First-principles data

tetragonal Ti4Cr2InGe (P-4m2, tetragonal) was studied in r2SCAN, where its net magnetic moment μ equals 0.11 μ_B/atom.

Within r2SCAN, cubic Li2ZnGe (F-43m, cubic) is found to have a net magnetic moment μ of 0.00 μ_B/atom.

Within r2SCAN, monoclinic BiRuO3 (Cc, monoclinic) is found to have a net magnetic moment μ of 0.20 μ_B/atom.

monoclinic HfTiSe3 (P2_1/m, monoclinic) was studied in r²SCAN+rVV10, where its net magnetic moment μ equals 0.00 μ_B/atom.

monoclinic MnGeS3 (P2_1, monoclinic) was studied in r²SCAN+rVV10, where its net magnetic moment μ equals 0.00 μ_B/atom.

orthorhombic PbAu2O5 (Cmcm, orthorhombic) was studied in r²SCAN+rVV10, where its net magnetic moment μ equals 0.01 μ_B/atom.

Within r2SCAN, NaTcO(AsO4) (Pnma) is found to have a net magnetic moment μ of 0.00 μ_B/atom.

hexagonal VCo3Pd2 (P-62m, hexagonal) was studied in r2SCAN, where its net magnetic moment μ equals 0.69 μ_B/atom.

Within r²SCAN+rVV10, ZnSnS (P-3m1) is found to have a net magnetic moment μ of 0.00 μ_B/atom.

trigonal Y5VB6C3 (P3m1, trigonal) was studied in r2SCAN (remark: the magnetic order is undecided), where its net magnetic moment μ equals 0.02 μ_B/atom.

Within r2SCAN, Sc8MnRh7 (Pm-3m) is found to have a net magnetic moment μ of 0.24 μ_B/atom.

LaYMgO4 (Cmcm) was studied in r2SCAN, where its net magnetic moment μ equals 0.00 μ_B/atom.

Within PBEsol, orthorhombic Pt3S2 (Pnnm, orthorhombic) is found to have a net magnetic moment μ of 0.00 μ_B/atom.

Mg4V3O7 (R-3) was studied in r²SCANh, where its net magnetic moment μ equals 0.00 μ_B/atom.

rhombohedral Ir3B (R-3c, rhombohedral) was studied in r2SCAN, where its net magnetic moment μ equals 0.00 μ_B/atom.

Within r2SCAN, tetragonal SrSe2 (I4/mcm, tetragonal) is found to have a net magnetic moment μ of 0.00 μ_B/atom.